Calculated properties

compound  case  functional  remark  result
Al(C2H5)F surface species on a NiAl(100) slab with aluminum termination  -  rev-vdW-DF2  this method missed its lab check  ΔE_form (ref. Al(s), CH4(g), HF(g), H2(g)) -1.58 eV
SiH2I on Co/Si-terminated CoSi(100) with 3.4 preadsorbed CH2CHCH2 per nm²  lateral cell area: 1.17 nm²  RPBE//rev-vdW-DF2  the same calculation in rev-vdW-DF2 missed its lab check on clean surfaces; the layer rearranges into a higher form than its reference, and a lower one may exist  formation energy taking SiH4(g), HI(g) and H2(g) as reference states -0.52 eV; adsorption energy relative to that on the clean surface (positive = destabilized) 1.26 eV